First-principles data

Calculations on the aqueous equilibrium [Ge(OH)5]⁻ + C3H4O4 ⇌ [Ge(C3H2O4)(OH)3(H2O)]⁻ + H2O (ligand, in any protonation state: malonate) with ωB97M-V/SMD//B3LYP-D4 with 12 explicit outer waters (remark: not checked against measurements, and ωB97M-V/SMD's mean absolute error on binding constants is 1.8 log units) yield a log K at 25 °C of 6.6 and a standard Gibbs free energy of reaction at 25 °C of -37.4 kJ mol⁻¹.

With transition-state theory on optB88-vdW//r2SCAN+rVV10, we obtain for bis(ethylcyclopentadienyl)ruthenium adsorbed on a full inhibitor layer of 1,2-ethanedithiol (bound by ethanedithiol → C2H5S2* + ½ H2; 3.2 per nm²) on pristine Ru(0001) (simulation cell cross-section 1.57 nm²) (remark: not checked against measurements; with estimated vibrations) an Ea(molecular desorption, 250 °C) in the Arrhenius rate law of 0.78 eV, a log10(k_des/s⁻¹) for molecular desorption at 150 °C of 8.9, a log10(k_des/s⁻¹) for molecular desorption at 250 °C of 10.7 and a log10(k_des/s⁻¹) for molecular desorption at 350 °C of 11.9.

With r2SCAN+rVV10, we obtain for one CO2 molecule in organosilicate glass (SiCOH) with CH3/Si = 1/3 (Si30C10O55H30 model) (lowest-energy interstitial site of one cell, centre 2.32 Å from the nearest pristine host atom, shortest contact with the host O···H 2.48 Å) (remark: not checked against measurements; the glass is a bond-switching model) a binding energy of the dissolved species in the host (free gas as zero, negative if bound) of -0.46 eV and an E_sol(with ZPE) − E_sol(without ZPE) of 0.03 eV.

With binary-encounter-Bethe (BEB) theory on Hartree-Fock orbitals with an ωB97M-V threshold, we obtain for gaseous CuCl(CNMe) (name: chloro(methyl isocyanide)copper) (remark: not checked against measurements; its ionization threshold is unsure; Hartree-Fock's electronic state may differ from DFT's) a Maxwellian-averaged ionization rate coefficient at an electron temperature of 2 eV of 4.6e-16 m³/s, a Maxwellian-averaged ionization rate coefficient at an electron temperature of 3 eV of 3e-15 m³/s, a Maxwellian-averaged ionization rate coefficient at an electron temperature of 5 eV of 1.7e-14 m³/s and a Maxwellian-averaged ionization rate coefficient at an electron temperature of 10 eV of 8e-14 m³/s.

Calculations on non-polar orthorhombic HfO2 (space group Pbcn) co-doped with 6.25 cat.% Sc and 6.25 cat.% Ta (σ = 0, single SQS configuration, Hf28Sc2Ta2O64) with DFT (PBEsol) (remark: not checked against measurements) yield an energy relative to the polar o-phase (Pca2_1) of 51.4 meV per formula unit.

Calculations on wurtzite AlN containing 50 at.% scandium relative to total cations ((0001) film, in-plane biaxial strain +2%, a single quasi-random Al24Sc24N48 configuration) with r2SCAN meta-GGA (remark: the same calculation in r2SCAN+rVV10 missed its lab check) yield a high-frequency dielectric constant perpendicular to the c axis of 5.41 and an εzz^∞ (z ∥ c) of 5.89.

Calculations on an isolated pair of neutral Kr and Pd atoms (lowest electronic state found, classical scattering by the repulsive part of the potential, by centre-of-mass energy) with scalar-relativistic r2SCAN (remark: not checked against measurements) yield a σm at 100 eV of 4.62 Å², a σm at 300 eV of 3.00 Å², a σm at 1000 eV of 1.69 Å² and a σm at 3000 eV of 0.881 Å².

With r2SCAN+rVV10, we obtain for the reaction Ti(OCH3)4* + 4 H* (on O) → Ti vacancy holding 4 H + Ti(OCH3)4(g) at a top Ti atom (originally bonded to 5 O) on clean rutile TiO2(110) surface (1.15 nm^2 surface supercell) (remark: not checked against measurements; a state may be metastable; sensitive to the slab's thickness) an etch product desorption energy of 3.30 eV.